Relaxed structures from a DFT study of Ge on Hf's site near the interface of monoclinic HfO2(001) on amorphous SiO2

They can include metastable forms and reference structures, such as a clean host or a free molecule. Learned potentials proposed many of the starting structures, and made any amorphous part.

A periodic cell (GeHf49O178Si39, charge +3, net moment 1 μB), relaxed in r2SCAN:
267
Lattice="11.4649 0 0 0.1224 11.5557 0 0 0 26.6217" pbc="T T T"
O 3.392 11.187 0.023
O 10.493 1.803 0.093
O 0.517 3.994 0.059
O 1.04 6.538 0.067
O 8.059 8.752 0.085
O 6.182 4.075 0.277
O 2.796 2.187 0.54
O 9.645 5.336 0.507
O 0.691 9.145 0.493
O 7.476 0.183 0.65
Ge 4.069 6.397 0.613
O 5.743 6.811 0.569
Hf 5.7 11.362 0.66
O 3.28 8.026 1.092
Hf 9.97 9.082 1.087
Hf 0.783 2.207 1.212
Hf 7.756 4.489 1.239
Hf 9.128 0.807 1.413
Hf 4.748 3.121 1.357
Hf 2.32 10.112 1.541
O 3.708 5 1.605
Hf 0.15 5.537 1.594
Hf 6.854 7.969 1.677
O 1.154 0.246 1.765
O 8.325 2.688 1.799
O 5.841 9.678 1.864
O 10.601 7.354 1.971
O 5.469 1.417 2.352
O 10.138 10.668 2.414
O 0.926 3.74 2.539
O 7.759 6.158 2.484
O 3.268 8.335 2.518
O 10.824 1.719 2.74
O 8.584 8.675 2.728
O 6.298 4.008 2.802
O 3.831 10.939 2.757
O 1.588 6.233 2.89
O 3.552 2.905 3.166
O 10.298 5.092 3.22
O 8.161 0.56 3.295
O 1.249 9.714 3.29
O 5.831 7.551 3.412
Hf 0.21 0.004 3.699
Hf 7.148 2.294 3.7
Hf 2.574 4.633 3.733
Hf 9.464 6.936 3.713
Hf 4.878 9.381 3.75
Hf 3.962 1.076 4.005
Hf 8.66 10.307 4.14
Hf 10.846 3.344 4.162
Hf 6.298 5.673 4.167
Hf 1.673 7.881 4.173
O 1.935 0.808 4.376
O 8.85 3.027 4.511
O 4.3 5.38 4.457
O 6.648 10.027 4.453
O 11.178 7.538 4.591
O 5.855 1.319 5.02
O 1.306 3.648 5.098
O 8.206 5.925 5.118
O 3.6 8.279 5.055
O 10.548 10.548 5.064
O 11.155 1.467 5.341
O 4.369 10.739 5.342
O 6.593 3.785 5.376
O 2.052 6.078 5.439
O 8.919 8.391 5.367
O 3.586 2.061 5.87
O 8.267 11.296 5.937
O 10.489 4.376 5.962
O 5.936 6.615 6.012
O 1.335 8.92 5.976
Hf 1.591 1.739 6.296
Hf 6.258 10.97 6.321
Hf 8.467 4.059 6.362
Hf 3.923 6.349 6.37
Hf 10.804 8.615 6.382
Hf 9.893 0.428 6.737
Hf 5.314 2.75 6.713
Hf 3.093 9.655 6.73
Hf 0.748 5.059 6.815
Hf 7.678 7.347 6.795
O 2.106 11.429 7.017
O 8.964 2.244 7.136
O 4.359 4.538 7.131
O 6.685 9.122 7.087
O 11.296 6.85 7.25
O 6.199 1.048 7.652
O 1.642 3.345 7.707
O 3.986 7.954 7.72
O 10.869 10.272 7.667
O 8.557 5.653 7.774
O 4.759 10.521 7.928
O 0.09 1.29 7.951
O 6.998 3.626 7.993
O 9.328 8.198 8.02
O 2.436 5.908 8.052
O 8.821 0.097 8.523
O 4.267 2.427 8.525
O 11.151 4.706 8.649
O 2.042 9.31 8.582
O 6.636 7.032 8.676
Hf 7.9 1.883 8.92
Hf 5.647 8.809 8.941
Hf 1.071 11.115 8.89
Hf 3.318 4.192 8.973
Hf 10.211 6.519 9.089
Hf 4.687 0.599 9.292
Hf 0.142 2.879 9.386
Hf 7.085 5.205 9.449
Hf 2.463 7.511 9.44
Hf 9.366 9.836 9.364
O 2.689 0.274 9.642
O 7.372 9.566 9.692
O 9.624 2.442 9.883
O 5.066 4.89 9.866
O 0.499 7.119 9.938
O 11.269 10.108 10.233
O 6.577 0.852 10.253
O 2.033 3.137 10.293
O 8.957 5.386 10.409
O 4.384 7.737 10.393
O 0.448 0.981 10.541
O 7.318 3.303 10.541
O 5.133 10.231 10.511
O 2.785 5.586 10.651
O 9.629 7.959 10.695
O 4.305 1.597 11.087
O 8.962 10.978 11.118
O 2.087 8.765 11.199
O 11.27 3.8 11.306
Hf 2.302 1.175 11.537
O 6.691 6.1 11.517
Hf 9.209 3.636 11.618
Hf 7.061 10.495 11.587
Hf 4.695 5.904 11.652
Hf 11.468 8.356 11.708
Hf 6.119 2.209 11.808
Hf 10.602 0.043 11.862
Hf 1.603 4.501 11.998
Hf 3.952 9.448 11.953
O 7.458 8.765 12.331
O 2.981 11.059 12.276
Hf 8.362 7.05 12.383
O 4.961 3.846 12.512
O 1.527 7.21 12.598
O 10.916 9.9 12.747
O 9.626 1.683 12.82
O 7.204 0.693 12.877
O 2.526 2.851 12.873
O 4.107 7.689 13.047
O 0.71 0.665 13.144
O 7.6 3.099 13.054
O 9.413 4.953 13.09
O 10.442 7.158 13.132
O 5.454 10.516 13.084
O 3.215 5.437 13.238
O 4.764 1.566 13.63
Si 3.987 3.055 13.586
O 0.581 5.101 13.555
Si 8.232 1.731 13.676
Si 2.772 6.944 13.65
Si 10.6 5.692 13.924
Si 5.046 0.027 14.284
O 8.069 6.935 14.341
O 1.594 9.848 14.276
Si 0.846 11.32 14.492
O 3.858 3.532 15.072
O 2.34 7.438 15.118
O 3.939 10.975 15.089
O 10.81 11.064 15.094
O 8.194 1.696 15.289
O 6.166 0.229 15.403
O 10.48 5.433 15.508
O 8.954 9.131 15.508
Si 1.595 8.826 15.556
O 1.576 0.468 15.695
Si 8.222 7.684 15.758
O 11.502 8.63 15.902
Si 10.343 9.782 15.998
Si 6.89 1.386 16.266
Si 2.917 11.142 16.327
O 5.977 2.729 16.417
O 6.76 7.871 16.386
Si 4.6 3.599 16.506
O 2.392 9.642 16.718
O 4.798 5.177 16.764
O 9.034 6.896 16.943
Si 10.278 5.874 17.063
O 3.536 2.999 17.549
O 10.229 10.281 17.509
O 3.48 0.35 17.556
O 0.148 6.618 17.586
O 4.573 7.731 17.64
O 7.212 0.79 17.726
Si 6.088 8.328 17.77
Si 4.201 6.169 17.91
O 6.339 9.911 17.86
O 2.619 5.997 18.06
O 10.047 4.678 18.173
Si 3.115 1.699 18.397
O 1.542 1.664 18.718
Si 7.051 11.075 18.732
Si 1.223 6.37 18.761
Si 10.081 10.557 19.081
O 6.673 7.686 19.157
O 4.95 5.685 19.259
O 10.771 0.341 19.447
O 8.486 10.674 19.387
Si 10.74 4.361 19.643
O 1.391 7.702 19.643
O 4.024 1.735 19.715
O 0.683 5.163 19.69
Si 0.405 1.444 19.855
O 10.775 9.352 19.926
O 5.967 11.362 19.893
O 11.038 2.815 19.96
Si 6.153 6.429 20.027
O 7.375 5.421 20.288
Si 0.762 8.901 20.491
O 1.842 10.12 20.473
Si 4.847 0.77 20.706
O 9.812 4.848 20.885
O 1.186 0.99 21.232
Si 8.347 4.993 21.503
O 5.512 6.82 21.485
O 5.866 1.678 21.564
Si 2.219 11.235 21.597
O 3.82 11.547 21.581
O 5.236 4.178 21.975
O 0.592 8.453 22.055
O 7.769 3.592 22.15
Si 6.272 2.994 22.369
Si 5.076 5.685 22.544
O 8.326 6.185 22.642
O 3.584 5.797 23.114
O 1.762 10.586 23.054
Si 0.801 9.305 23.4
O 6.052 2.53 23.928
O 6.04 5.811 23.853
Si 7.425 6.614 23.919
O 10.825 9.763 23.982
O 7.13 8.174 24.198
O 10.139 0.668 24.323
O 11.298 2.94 24.394
O 1.747 4.695 24.42
O 8.318 10.396 24.529
O 3.524 1.444 24.591
Si 3.256 5.18 24.565
O 1.344 8.346 24.626
O 10.73 5.434 24.718
Si 9.852 10.733 24.803
Si 4.806 2.435 24.914
O 4.137 3.909 25.091
Si 0.365 4.306 25.069
Si 11.104 1.578 25.191
O 8.215 6.139 25.269
Si 7.327 9.362 25.28
O 3.489 6.373 25.626
O 1.121 1.014 25.68
Si 9.741 6.175 25.731
O 5.988 10.106 25.758
O 10.401 7.716 25.899
Si 2.752 1.02 25.954
Si 0.644 7.922 26.014
O 5.218 1.758 26.366
O 10.047 10.71 26.43

A periodic cell (GeHf49O178Si39, charge +4), relaxed in r2SCAN:
267
Lattice="11.4649 0 0 0.1224 11.5557 0 0 0 26.6217" pbc="T T T"
O 3.393 11.179 0.029
O 10.494 1.8 0.092
O 0.523 3.99 0.058
O 1.048 6.538 0.071
O 8.063 8.746 0.085
O 6.179 4.063 0.276
O 2.803 2.177 0.547
O 9.655 5.332 0.512
O 0.697 9.142 0.495
Ge 4.064 6.384 0.621
O 5.74 6.792 0.589
Hf 5.705 11.352 0.647
O 7.48 0.172 0.656
O 3.281 8.017 1.102
Hf 9.974 9.078 1.081
Hf 0.787 2.201 1.204
Hf 7.757 4.485 1.229
Hf 9.134 0.801 1.406
Hf 4.746 3.11 1.351
Hf 2.323 10.104 1.541
O 3.701 4.987 1.615
Hf 0.156 5.533 1.587
Hf 6.857 7.968 1.669
O 1.156 0.237 1.771
O 8.324 2.683 1.797
O 5.834 9.67 1.863
O 10.607 7.352 1.975
O 5.473 1.414 2.356
O 10.144 10.663 2.418
O 0.932 3.736 2.538
O 7.766 6.154 2.481
O 3.271 8.328 2.527
O 10.828 1.716 2.738
O 8.587 8.673 2.727
O 6.303 4.008 2.8
O 3.83 10.933 2.77
O 1.589 6.233 2.897
O 3.558 2.896 3.18
O 10.307 5.09 3.226
O 8.17 0.557 3.299
O 1.257 9.708 3.307
O 5.845 7.551 3.421
Hf 7.149 2.287 3.687
Hf 2.579 4.626 3.724
Hf 9.469 6.932 3.703
Hf 4.881 9.372 3.748
Hf 0.335 11.551 3.693
Hf 3.965 1.067 4.002
Hf 10.85 3.337 4.15
Hf 8.665 10.302 4.131
Hf 6.304 5.669 4.153
Hf 1.676 7.873 4.178
O 1.937 0.804 4.383
O 6.65 10.033 4.45
O 8.852 3.027 4.506
O 4.304 5.384 4.451
O 11.181 7.54 4.598
O 5.856 1.31 5.023
O 1.309 3.633 5.101
O 8.207 5.919 5.115
O 3.604 8.266 5.067
O 10.554 10.535 5.072
O 11.154 1.459 5.338
O 6.59 3.778 5.372
O 2.052 6.062 5.442
O 8.917 8.385 5.368
O 4.365 10.719 5.356
O 3.59 2.031 5.897
O 8.272 11.288 5.941
O 10.491 4.368 5.964
O 5.941 6.601 6.018
O 1.349 8.884 6.023
Hf 1.592 1.722 6.29
Hf 8.468 4.059 6.343
Hf 6.263 10.97 6.311
Hf 3.932 6.345 6.352
Hf 10.806 8.611 6.379
Hf 9.897 0.429 6.723
Hf 5.319 2.746 6.702
Hf 3.105 9.644 6.74
Hf 0.746 5.045 6.798
Hf 7.68 7.347 6.782
O 2.079 11.391 7.014
O 8.965 2.245 7.132
O 4.34 4.525 7.12
O 6.675 9.115 7.083
O 11.293 6.835 7.253
O 6.204 1.045 7.654
O 1.648 3.341 7.71
O 3.985 7.938 7.733
O 10.876 10.271 7.678
O 8.558 5.657 7.77
O 0.09 1.29 7.948
O 4.759 10.52 7.934
O 6.999 3.632 7.984
O 9.335 8.199 8.018
O 2.431 5.907 8.053
O 8.829 0.108 8.517
O 4.312 2.444 8.554
O 11.165 4.705 8.665
O 6.638 7.038 8.689
O 2.094 9.312 8.707
Hf 7.901 1.891 8.907
Hf 5.651 8.811 8.933
Hf 1.076 11.107 8.889
Hf 3.312 4.169 8.955
Hf 10.211 6.511 9.072
Hf 4.696 0.595 9.282
Hf 9.37 9.853 9.334
Hf 0.141 2.864 9.377
Hf 7.088 5.203 9.427
Hf 2.455 7.449 9.417
O 2.686 0.356 9.577
O 7.382 9.594 9.666
O 9.621 2.442 9.888
O 5.05 4.916 9.852
O 0.48 7.167 9.956
O 6.588 0.864 10.257
O 2.042 3.1 10.293
O 11.274 10.087 10.251
O 8.954 5.379 10.39
O 4.346 7.767 10.429
O 0.446 0.968 10.534
O 7.307 3.314 10.535
O 5.162 10.239 10.506
O 2.748 5.571 10.651
O 9.567 7.967 10.699
O 4.313 1.535 11.125
O 8.975 10.994 11.099
O 11.273 3.756 11.323
Hf 2.309 1.141 11.514
O 6.677 6.086 11.523
O 2.074 8.473 11.533
Hf 9.203 3.652 11.611
Hf 4.693 5.886 11.635
Hf 7.085 10.53 11.556
Hf 11.314 8.4 11.705
Hf 6.124 2.217 11.806
Hf 10.595 0.088 11.871
Hf 1.605 4.437 11.984
Hf 4.075 9.443 12
O 2.86 10.891 12.059
O 7.371 8.77 12.305
Hf 8.299 7.064 12.402
O 4.932 3.845 12.497
O 1.631 7.436 12.493
O 9.63 1.699 12.841
O 10.853 9.941 12.764
O 7.21 0.708 12.88
O 2.524 2.815 12.89
O 7.604 3.117 13.049
O 0.739 0.656 13.14
O 9.435 4.991 13.062
O 4.163 7.684 13.107
O 5.447 10.562 13.082
O 3.175 5.463 13.203
O 10.396 7.232 13.159
O 0.615 5.301 13.433
Si 3.985 3.047 13.597
O 4.778 1.579 13.655
Si 8.23 1.75 13.69
Si 2.823 6.96 13.676
Si 10.608 5.747 13.899
Si 5.058 0.051 14.314
O 8.023 6.944 14.341
O 1.568 9.855 14.275
Si 0.833 11.33 14.505
O 3.866 3.58 15.061
O 2.269 7.432 15.092
O 3.916 10.995 15.055
O 10.793 11.088 15.099
O 8.182 1.713 15.299
O 6.173 0.223 15.431
O 10.529 5.435 15.473
O 8.941 9.137 15.485
Si 1.565 8.842 15.561
O 1.566 0.469 15.707
Si 8.214 7.691 15.761
O 11.479 8.66 15.922
Si 10.312 9.807 16.004
Si 6.888 1.397 16.292
Si 2.917 11.146 16.325
O 5.961 2.731 16.414
O 6.765 7.872 16.409
Si 4.593 3.614 16.513
O 2.406 9.637 16.701
O 4.804 5.187 16.779
O 9.058 6.888 16.905
Si 10.306 5.872 17.037
O 3.499 0.354 17.537
O 3.517 2.998 17.53
O 10.171 10.302 17.509
O 0.173 6.621 17.557
O 4.577 7.744 17.649
O 7.209 0.805 17.749
Si 6.091 8.34 17.79
Si 4.209 6.181 17.928
O 6.349 9.923 17.86
O 10.065 4.68 18.144
O 2.628 6.004 18.06
Si 3.116 1.697 18.39
O 1.545 1.635 18.707
Si 1.229 6.381 18.755
Si 7.045 11.083 18.752
Si 10.065 10.566 19.091
O 6.674 7.702 19.177
O 4.954 5.7 19.276
O 10.765 0.346 19.444
O 8.475 10.687 19.417
Si 10.745 4.366 19.626
O 1.39 7.718 19.627
O 4.028 1.742 19.703
O 0.68 5.179 19.681
Si 0.404 1.443 19.848
O 11.051 2.821 19.933
O 10.771 9.354 19.912
O 5.946 11.355 19.898
Si 6.159 6.442 20.046
O 7.38 5.43 20.292
Si 0.758 8.91 20.485
O 1.834 10.132 20.47
Si 4.838 0.778 20.709
O 9.812 4.843 20.865
O 1.176 0.999 21.232
Si 8.354 4.987 21.5
O 5.522 6.828 21.504
O 3.685 0.009 21.585
O 5.866 1.683 21.557
Si 2.208 11.245 21.599
O 5.243 4.181 21.977
O 0.588 8.456 22.047
O 7.776 3.586 22.144
Si 6.276 2.994 22.366
Si 5.083 5.684 22.553
O 8.34 6.17 22.65
O 3.591 5.795 23.122
O 1.751 10.59 23.054
Si 0.799 9.303 23.396
O 6.054 2.525 23.924
O 6.048 5.802 23.863
Si 7.434 6.601 23.922
O 10.822 9.751 23.986
O 7.146 8.164 24.197
O 10.146 0.661 24.321
O 11.299 2.936 24.392
O 1.753 4.686 24.421
O 8.318 10.398 24.533
O 3.526 1.434 24.593
Si 3.261 5.172 24.568
O 1.346 8.343 24.622
O 10.738 5.434 24.72
Si 9.854 10.729 24.801
Si 4.81 2.426 24.91
O 4.139 3.898 25.099
Si 0.37 4.301 25.065
Si 11.107 1.575 25.187
O 8.218 6.129 25.28
Si 7.333 9.354 25.273
O 3.49 6.364 25.634
O 1.124 1.018 25.691
Si 9.747 6.169 25.734
O 5.991 10.091 25.757
O 10.406 7.712 25.906
Si 2.757 1.012 25.955
Si 0.65 7.92 26.011
O 5.222 1.746 26.364
O 10.049 10.709 26.432

A periodic cell (GeHf49O178Si39, charge +1, net moment 1 μB), relaxed in r2SCAN:
267
Lattice="11.4649 0 0 0.1224 11.5557 0 0 0 26.6217" pbc="T T T"
O 3.399 11.182 0.036
O 10.483 1.781 0.097
O 0.503 3.983 0.056
O 1.033 6.525 0.052
O 8.045 8.75 0.093
O 6.19 4.113 0.259
O 2.784 2.199 0.516
O 9.639 5.327 0.498
O 0.64 9.151 0.499
Ge 3.963 6.547 0.561
O 5.671 6.881 0.582
O 7.442 0.196 0.664
O 3.225 8.192 0.667
Hf 5.649 11.369 0.726
Hf 9.961 9.088 1.096
Hf 0.778 2.178 1.224
Hf 7.753 4.506 1.247
Hf 4.731 3.194 1.335
Hf 9.093 0.816 1.42
O 3.678 5.089 1.55
Hf 0.148 5.532 1.598
Hf 2.365 9.999 1.558
Hf 6.831 7.968 1.693
O 1.167 0.245 1.76
O 8.313 2.704 1.802
O 10.579 7.342 1.949
O 5.866 9.694 1.901
O 5.47 1.478 2.345
O 10.107 10.688 2.4
O 0.923 3.738 2.537
O 7.753 6.172 2.48
O 10.808 1.728 2.74
O 3.228 8.45 2.718
O 8.588 8.681 2.742
O 3.876 10.997 2.716
O 6.284 4.039 2.796
O 1.566 6.248 2.891
O 3.549 2.949 3.139
O 10.291 5.096 3.213
O 8.139 0.58 3.303
O 1.177 9.723 3.259
O 5.841 7.569 3.447
Hf 0.222 0.01 3.668
Hf 7.133 2.32 3.7
Hf 2.575 4.668 3.723
Hf 9.48 6.954 3.719
Hf 4.834 9.384 3.763
Hf 3.964 1.108 3.984
Hf 8.647 10.322 4.142
Hf 10.85 3.353 4.163
Hf 6.293 5.696 4.179
Hf 1.736 7.919 4.171
O 1.939 0.828 4.367
O 8.849 3.044 4.507
O 4.3 5.399 4.468
O 6.649 10.033 4.472
O 11.193 7.566 4.566
O 5.849 1.334 5.013
O 1.312 3.68 5.093
O 8.212 5.941 5.117
O 10.537 10.579 5.051
O 3.652 8.27 5.184
O 11.164 1.491 5.344
O 4.355 10.767 5.328
O 6.594 3.797 5.374
O 2.062 6.107 5.44
O 8.932 8.406 5.38
O 3.586 2.101 5.849
O 1.342 8.99 5.925
O 8.264 11.317 5.943
O 10.493 4.393 5.956
O 5.948 6.612 6.039
Hf 1.597 1.757 6.293
Hf 6.256 10.978 6.312
Hf 8.473 4.071 6.36
Hf 3.925 6.376 6.399
Hf 10.828 8.633 6.363
Hf 9.902 0.438 6.728
Hf 5.306 2.768 6.717
Hf 0.762 5.079 6.81
Hf 7.691 7.361 6.802
Hf 3.099 9.669 6.752
O 2.135 11.468 7.025
O 8.967 2.253 7.132
O 4.372 4.552 7.146
O 6.701 9.138 7.101
O 11.31 6.873 7.24
O 6.199 1.063 7.649
O 10.873 10.288 7.648
O 1.645 3.36 7.704
O 8.572 5.663 7.772
O 3.997 7.966 7.778
O 4.769 10.532 7.926
O 0.094 1.299 7.954
O 7.008 3.637 7.993
O 9.342 8.205 8.037
O 2.441 5.923 8.053
O 8.823 0.097 8.525
O 4.253 2.432 8.519
O 2.002 9.313 8.508
O 11.15 4.719 8.627
O 6.657 7.042 8.683
Hf 7.905 1.887 8.915
Hf 1.082 11.126 8.888
Hf 3.321 4.221 8.99
Hf 5.66 8.818 8.955
Hf 10.224 6.528 9.088
Hf 4.694 0.61 9.293
Hf 0.155 2.902 9.385
Hf 9.377 9.844 9.371
Hf 7.095 5.215 9.452
Hf 2.492 7.566 9.472
O 2.7 0.262 9.665
O 7.388 9.544 9.726
O 9.632 2.45 9.868
O 5.091 4.889 9.87
O 0.527 7.106 9.928
O 6.586 0.849 10.25
O 11.262 10.14 10.207
O 2.022 3.185 10.303
O 8.964 5.39 10.409
O 4.432 7.742 10.399
O 7.33 3.301 10.542
O 5.13 10.242 10.513
O 0.456 1.002 10.553
O 2.832 5.612 10.65
O 9.689 7.93 10.729
O 4.312 1.634 11.066
O 2.111 8.844 11.116
O 8.967 10.96 11.142
O 11.252 3.87 11.266
Hf 2.309 1.214 11.539
O 6.713 6.115 11.521
Hf 9.213 3.626 11.605
Hf 7.058 10.462 11.611
Hf 4.707 5.918 11.652
Hf 0.117 8.251 11.726
Hf 6.128 2.198 11.805
Hf 10.754 11.538 11.846
Hf 3.86 9.466 11.912
Hf 1.554 4.595 12.048
O 3.029 11.147 12.348
Hf 8.414 7.03 12.385
O 7.522 8.758 12.371
O 5.007 3.855 12.505
O 1.468 6.88 12.587
O 10.998 9.834 12.716
O 9.639 1.66 12.798
O 7.21 0.668 12.88
O 2.538 2.89 12.851
O 4.015 7.704 13.007
O 7.606 3.071 13.057
O 9.353 4.934 13.101
O 5.459 10.502 13.09
O 0.701 0.66 13.153
O 10.487 7.067 13.169
O 3.287 5.388 13.293
O 4.777 1.587 13.606
Si 3.993 3.094 13.559
Si 2.721 6.884 13.609
Si 8.25 1.703 13.655
O 0.477 4.779 13.667
Si 10.588 5.583 13.95
Si 5.034 0.039 14.25
O 1.605 9.829 14.27
O 8.091 6.931 14.36
Si 0.842 11.298 14.479
O 3.869 3.485 15.077
O 2.31 7.409 15.085
O 3.929 11.018 15.086
O 10.796 11.036 15.061
O 8.21 1.666 15.277
O 6.144 0.236 15.394
O 10.409 5.391 15.548
Si 1.606 8.802 15.543
O 8.95 9.131 15.553
O 1.537 0.424 15.723
Si 8.233 7.672 15.77
O 11.515 8.635 15.93
Si 10.35 9.78 16.002
Si 6.898 1.375 16.242
Si 2.91 11.124 16.321
O 6.008 2.732 16.429
O 6.763 7.838 16.398
Si 4.615 3.577 16.495
O 2.427 9.606 16.701
O 4.793 5.16 16.753
O 9.041 6.915 16.988
Si 10.263 5.864 17.086
O 10.258 10.319 17.507
O 3.449 0.324 17.575
O 3.561 2.979 17.554
O 0.163 6.582 17.579
O 7.217 0.771 17.707
O 4.58 7.708 17.66
Si 6.097 8.302 17.777
Si 4.212 6.142 17.91
O 6.351 9.885 17.863
O 2.632 5.976 18.093
O 10.03 4.691 18.227
Si 3.117 1.687 18.398
O 1.543 1.691 18.73
Si 7.058 11.064 18.717
Si 1.228 6.365 18.765
Si 10.092 10.574 19.078
O 4.981 5.641 19.244
O 6.68 7.664 19.169
O 8.495 10.677 19.38
O 10.773 0.359 19.467
O 1.389 7.713 19.625
O 4.022 1.718 19.721
Si 10.739 4.375 19.685
O 0.682 5.179 19.721
Si 0.414 1.458 19.871
O 10.784 9.367 19.922
O 5.968 11.345 19.876
O 11.047 2.828 19.996
Si 6.164 6.399 20.03
O 7.394 5.402 20.303
Si 0.769 8.907 20.488
O 1.852 10.125 20.47
Si 4.86 0.757 20.702
O 9.823 4.856 20.937
O 1.206 0.993 21.238
O 5.901 1.661 21.538
Si 8.348 4.992 21.54
O 5.499 6.788 21.474
Si 2.23 11.231 21.605
O 3.835 11.536 21.585
O 5.267 4.147 21.959
O 0.6 8.452 22.047
O 7.788 3.58 22.177
Si 6.291 2.964 22.378
Si 5.068 5.649 22.534
O 8.298 6.198 22.657
O 1.758 10.579 23.049
O 3.558 5.715 23.052
Si 0.786 9.304 23.404
O 6.019 5.799 23.846
O 6.052 2.473 23.918
Si 7.393 6.622 23.944
O 10.797 9.765 23.943
O 7.075 8.174 24.228
O 10.12 0.656 24.319
O 11.262 2.921 24.399
O 1.722 4.642 24.389
Si 3.236 5.121 24.522
O 8.292 10.374 24.516
O 3.529 1.387 24.594
O 1.323 8.356 24.63
O 10.715 5.419 24.709
Si 9.826 10.72 24.794
Si 4.803 2.386 24.911
O 4.131 3.857 25.027
Si 0.344 4.285 25.072
Si 11.09 1.556 25.199
O 8.206 6.142 25.271
Si 7.295 9.371 25.311
O 3.501 6.314 25.541
O 1.114 0.995 25.661
Si 9.738 6.172 25.73
O 5.971 10.131 25.79
O 10.396 7.708 25.885
Si 2.743 0.998 25.968
Si 0.641 7.926 26.031
O 5.216 1.777 26.378
O 10.021 10.697 26.411
